r2SCAN on HSE06 geometries gives a Zr–Zn defect pair (Zr$_{In}$–Zn$_{In}$) in bixbyite indium(III) oxide (Ia$\bar{3}$) (charge +1, spin 1/2, on the In site with 6 O at a mean 2.19 Å and the In site with 6 O at a mean 2.19 Å, about C1 symmetry, nucleus: In with 6 O at 2.15 to 2.19 Å, 2.17 Å from the atom with the most spin) a quadrupolar coupling constant C$_{Q}$ of ¹¹⁵In of -98.8 MHz and an atomic spin population (Voronoi partitioning) of -0.009 electrons.